1. orthorhombic ZrTiFe<sub>2</sub>H<sub>2</sub> (space group Amm2): GGA-PBE total magnetic moment per atom 0.09 μ_B/atom